Computed values

ordered MgS0.25Se0.5Te0.25 (Pmm2) by HISS => Debye temperature (elastic) 260.5 K
NaLaScNbO6 (R3) by DFT (PBEsol) => Debye temperature (elastic) 427.3 K
PdIn2 (Fm-3m) by DFT (PBEsol) => Debye temperature (elastic) 214.5 K
ordered RbSbS0.5Te0.5Se (P1) by PET-OMAD-S (machine-learned potential) => Debye temperature (elastic) 120.0 K
MnCr2Te4 (P-1) by PET-OMat-S (machine-learned potential) => Debye temperature (elastic) 228.2 K
SrAgIn (Imm2) by hybrid DFT (HSE06) => Debye temperature (elastic) 197.0 K
Mg2SnGe2O8 (C2/m) by SevenNet-l3i5 (machine-learned potential) => Debye temperature (elastic) 436.9 K
Hf2PtSi2 (Immm) by DFT (PBEsol) => Debye temperature (elastic) 377.7 K
Nb11Os (Immm) by DFT (PBEsol) => Debye temperature (elastic) 281.4 K
SrCa2Se3 (P-3m1) by DFT (PBEsol) => Debye temperature (elastic) 306.7 K
Ti2NbSn (Fm-3m) by DFT (PBEsol) => Debye temperature (elastic) 312.3 K
Pd2PtAl (P4/mmm) by DFT (PBEsol) => Debye temperature (elastic) 317.4 K
Nb2ReZn (P4/mmm) by DFT (PBEsol) => Debye temperature (elastic) 331.3 K
ordered Sn0.5Ge0.2Si0.3 (R3m) by DFT (r2SCAN) => Debye temperature (elastic) 274.1 K
ordered CdS0.75Te0.25 (Pm) by PET-OMat-S+D3(BJ) (machine-learned potential) => Debye temperature (elastic) 184.8 K
Cs2Ga2Bi2O (C2/m) by DFT (PBEsol) => Debye temperature (elastic) 154.0 K
KRhS2 (P-3m1) by DFT (PBEsol) => Debye temperature (elastic) 361.7 K
ordered Ga0.2Al0.8N (I-4) by DFT (PBEsol) => Debye temperature (elastic) 823.0 K
Y2SeH4 (R-3m) by DFT (PBEsol) => Debye temperature (elastic) 502.7 K
La2Ni2Ga (Immm) by DFT (r2SCAN) => Debye temperature (elastic) 221.8 K
ordered Mg2In0.5Ga0.5SbN4 (Pm) by SevenNet-0 (machine-learned potential) => Debye temperature (elastic) 478.2 K
BaAu2InS4 (I222) by DFT (PBEsol) => Debye temperature (elastic) 162.7 K
Ca3AsBrCl2 (P4/mmm) by vdW-DF2 => Debye temperature (elastic) 316.4 K
Cd2HgZnS4 (R3m) by DFT (PBEsol) => Debye temperature (elastic) 219.5 K